First-principles data

binary-encounter-Bethe (BEB) theory on G0W0 levels//ωB97X-D3(BJ) gives gaseous LaMe2(OH) (name: hydroxodimethyllanthanum) (remark: not checked against measurements) an electron-impact total ionization cross section (TICS) at 10 eV of 0.871 Å², an electron-impact total ionization cross section (TICS) at 12 eV of 1.93 Å², an electron-impact total ionization cross section (TICS) at 15 eV of 4.25 Å², an electron-impact total ionization cross section (TICS) at 20 eV of 7.75 Å², an electron-impact total ionization cross section (TICS) at 30 eV of 12.2 Å² and an electron-impact total ionization cross section (TICS) at 50 eV of 15.7 Å².
binary-encounter-Bethe (BEB) theory on Hartree-Fock orbitals with an ωB97M-V threshold gives gaseous SeMe(tBu) (name: (tert-butyl)(methyl)selenium) (remark: not checked against measurements) an electron-impact total ionization cross section (TICS) at 10 eV of 0.631 Å², an electron-impact total ionization cross section (TICS) at 12 eV of 1.39 Å², an electron-impact total ionization cross section (TICS) at 15 eV of 3.07 Å², an electron-impact total ionization cross section (TICS) at 20 eV of 7.02 Å², an electron-impact total ionization cross section (TICS) at 30 eV of 12.7 Å² and an electron-impact total ionization cross section (TICS) at 50 eV of 17.2 Å².
binary-encounter-Bethe (BEB) theory on G0W0 levels//ωB97X-D3(BJ) gives gaseous CCl2I (name: dichloroiodomethyl radical) (remark: not checked against measurements) an electron-impact total ionization cross section (TICS) at 10 eV of 0.166 Å², an electron-impact total ionization cross section (TICS) at 12 eV of 0.881 Å², an electron-impact total ionization cross section (TICS) at 15 eV of 2.89 Å², an electron-impact total ionization cross section (TICS) at 20 eV of 6.28 Å², an electron-impact total ionization cross section (TICS) at 30 eV of 10.6 Å² and an electron-impact total ionization cross section (TICS) at 50 eV of 13.7 Å².
binary-encounter-Bethe (BEB) theory on G0W0 levels//ωB97X-D3(BJ) predicts that gaseous CF2I (name: difluoroiodomethyl radical) (remark: not checked against measurements) has an electron-impact total ionization cross section (TICS) at 10 eV of 0.0336 Å², an electron-impact total ionization cross section (TICS) at 12 eV of 0.512 Å², an electron-impact total ionization cross section (TICS) at 15 eV of 1.57 Å², an electron-impact total ionization cross section (TICS) at 20 eV of 3.27 Å², an electron-impact total ionization cross section (TICS) at 30 eV of 5.92 Å² and an electron-impact total ionization cross section (TICS) at 50 eV of 8.15 Å².
binary-encounter-Bethe (BEB) theory on G0W0 levels//ωB97X-D3(BJ) predicts that gaseous BiMe3 (name: trimethylbismuth) (remark: not checked against measurements) has an electron-impact total ionization cross section (TICS) at 10 eV of 0.338 Å², an electron-impact total ionization cross section (TICS) at 12 eV of 1.42 Å², an electron-impact total ionization cross section (TICS) at 15 eV of 3.30 Å², an electron-impact total ionization cross section (TICS) at 20 eV of 7.01 Å², an electron-impact total ionization cross section (TICS) at 30 eV of 11.8 Å² and an electron-impact total ionization cross section (TICS) at 50 eV of 15.1 Å².
binary-encounter-Bethe (BEB) theory on Hartree-Fock orbitals with an ωB97M-V threshold gives gaseous SbMe2(NHMe) (name: dimethyl(methylamido)antimony) (remark: not checked against measurements) an electron-impact total ionization cross section (TICS) at 10 eV of 0.594 Å² and an electron-impact total ionization cross section (TICS) at 12 eV of 1.50 Å².
binary-encounter-Bethe (BEB) theory on G0W0 levels//ωB97X-D3(BJ) gives gaseous Sn(OH)(acac) (name: (acetylacetonato)(hydroxo)tin) (remark: not checked against measurements) an electron-impact total ionization cross section (TICS) at 10 eV of 0.217 Å², an electron-impact total ionization cross section (TICS) at 12 eV of 1.13 Å², an electron-impact total ionization cross section (TICS) at 15 eV of 3.08 Å², an electron-impact total ionization cross section (TICS) at 20 eV of 7.56 Å², an electron-impact total ionization cross section (TICS) at 30 eV of 14.2 Å² and an electron-impact total ionization cross section (TICS) at 50 eV of 19.9 Å².
binary-encounter-Bethe (BEB) theory on G0W0 levels//ωB97X-D3(BJ) predicts that gaseous TiCl3 (name: titanium trichloride) (remark: not checked against measurements) has an electron-impact total ionization cross section (TICS) at 10 eV of 0.0100 Å², an electron-impact total ionization cross section (TICS) at 12 eV of 0.0850 Å², an electron-impact total ionization cross section (TICS) at 15 eV of 1.82 Å², an electron-impact total ionization cross section (TICS) at 20 eV of 5.25 Å², an electron-impact total ionization cross section (TICS) at 30 eV of 9.56 Å² and an electron-impact total ionization cross section (TICS) at 50 eV of 12.9 Å².
binary-encounter-Bethe (BEB) theory on Hartree-Fock orbitals with an ωB97M-V threshold predicts that gaseous Cu(OMe)2 (name: dimethoxocopper) (remark: not checked against measurements; its ionization threshold is unsure) has an electron-impact total ionization cross section (TICS) at 10 eV of 0.0558 Å², an electron-impact total ionization cross section (TICS) at 12 eV of 0.252 Å² and an electron-impact total ionization cross section (TICS) at 15 eV of 1.10 Å².
binary-encounter-Bethe (BEB) theory on G0W0 levels//ωB97X-D3(BJ) predicts that gaseous GeMeCl (name: chloro(methyl)germanium) (remark: not checked against measurements) has an electron-impact total ionization cross section (TICS) at 10 eV of 0.156 Å², an electron-impact total ionization cross section (TICS) at 12 eV of 0.652 Å², an electron-impact total ionization cross section (TICS) at 15 eV of 2.16 Å², an electron-impact total ionization cross section (TICS) at 20 eV of 4.84 Å², an electron-impact total ionization cross section (TICS) at 30 eV of 8.22 Å² and an electron-impact total ionization cross section (TICS) at 50 eV of 10.5 Å².
binary-encounter-Bethe (BEB) theory on G0W0 levels//ωB97X-D3(BJ) gives gaseous iPr-fmd (name: the neutral radical of the N,N'-diisopropylformamidinato ligand) (remark: not checked against measurements) an electron-impact total ionization cross section (TICS) at 10 eV of 0.0567 Å², an electron-impact total ionization cross section (TICS) at 12 eV of 0.612 Å², an electron-impact total ionization cross section (TICS) at 15 eV of 2.75 Å², an electron-impact total ionization cross section (TICS) at 20 eV of 7.99 Å², an electron-impact total ionization cross section (TICS) at 30 eV of 15.8 Å² and an electron-impact total ionization cross section (TICS) at 50 eV of 22.4 Å².